Simulation summary

Calculations on La(Zr) in monoclinic O2Zr (charge 0, spin 1/2, about C1 symmetry, nucleus: Zr with 7 O at 2.03 to 2.47 Å, 2.05 Å from the atom with the most spin) with DD-PBE0 on HSE06 geometries (remark: a lower, rearranged state exists; the isotropic part is numerically unsure by about 3 MHz; the isotropic part lacks core polarization) yield an isotropic ⁹¹Zr hyperfine coupling a of 13.2 MHz.
Calculations on a nearest-neighbor v(O)–v(O) pair in HfO4Zr (Pc) (polar orthorhombic phase, Hf and Zr in alternate (001) planes, charge -1, spin 1/2, on the O site with 2 Hf and 2 Zr at a mean 2.19 Å and the O site with 2 Hf and 2 Zr at a mean 2.19 Å, about C1 symmetry, nucleus: Zr with 5 O at 2.12 to 2.28 Å, with the most spin) with HSE06 (remark: hardly checked against measurements for such a metal; this charge is never the stable one; much of the isotropic part may be the PAW potential's error; the isotropic part is numerically unsure by about 3 MHz; the orbital term is left out, and may be large; the isotropic part lacks core polarization) yield an isotropic ⁹¹Zr hyperfine coupling a of 41.3 MHz.
Calculations on v(Zr) in zircon (O4SiZr) (charge +1, spin 1/2, about C1 symmetry, nucleus: Zr with 8 O at 2.00 to 2.38 Å, 2.38 Å from the atom with the most spin) with r2SCAN on HSE06 geometries (remark: the state is in doubt; the isotropic part is numerically unsure by about 3 MHz; the isotropic part lacks core polarization; in a test radical the isotropic part was over 25% off the all-electron value) yield an isotropic ⁹¹Zr hyperfine coupling a of 6.99 MHz.